Simulation summary

a-SiO2 with a surface OH coverage of 4.1 per nm², Mo(CO)6 adsorbed on a full inhibitor layer of acetic acid (bound by AcOH + OH* → C2H3O2* + H2O; 3.4 per nm²), 1.45 nm² surface unit cell, gas-phase pressure of 10 Pa | transition-state theory on r²SCAN+rVV10 (remark: not checked against measurements; one patch of a glass that a learned potential made; the slab has a lower form; with estimated vibrations) | log10 of the equilibrium fractional coverage by the intact molecule, ignoring reactions (250 °C) -6.6
non-crystalline Si3N4 with 4.3 surface NH2 and 4.3 surface NH per square nanometer, HfCl4 adsorbed on a full inhibitor layer of HCOOH (bound by HCOOH + NH2* → CHO2* + NH3; 4.3 per nm²), 1.16 nm² surface unit cell, gas-phase pressure of 10 Pa | transition-state theory on ωB97M-V//r²SCAN+rVV10 (remark: not checked against measurements; one patch of a glass that a learned potential made; the slab has a lower form; with estimated vibrations) | log10 of the equilibrium fractional coverage by the intact molecule, ignoring reactions (250 °C) 0.0
clean W(110), bis(dimethylamino)dimethylsilane adsorbed, 1.13 nm² surface unit cell, gas-phase pressure of 10 Pa | transition-state theory on r²SCAN+rVV10 | log10 of the equilibrium fractional coverage by the intact molecule, ignoring reactions (250 °C) 0.0